Q: What does harmonic transition-state theory on r2SCAN+rVV10//rev-vdW-DF2 give for the elementary step CH3C(CH2)O* + O* → CH2C(CH2)O* + OH* on Ru(10-15) (remark: the same calculation in rev-vdW-DF2 missed its lab check on barriers; the barrier may be too low, as DFT didn't follow the whole path)?
A: The 200 °C forward rate constant per site at unit coverages, log10(k/s⁻¹) is -1.3, the 300 °C forward rate constant per site at unit coverages, log10(k/s⁻¹) is 1.1, the 400 °C forward rate constant per site at unit coverages, log10(k/s⁻¹) is 2.7 and the lg(k_rev/s⁻¹) at 300 °C, site-normalised, unit coverages is 1.7.

Task: estimate the harmonic transition-state theory on r2SCAN+rVV10//rev-vdW-DF2 result for the elementary step MoF6* + Zn* → MoF5* + ZnF* on Mo(110) (remark: the same calculation in rev-vdW-DF2 missed its lab check on barriers; an adsorbed state has a lower form, perhaps behind a barrier; only an estimate, as no saddle converged; further bonds break past the saddle).
Answer: 200 °C forward rate constant per site at unit coverages, log10(k/s⁻¹) 6.5, 300 °C forward rate constant per site at unit coverages, log10(k/s⁻¹) 7.9 and 400 °C forward rate constant per site at unit coverages, log10(k/s⁻¹) 8.8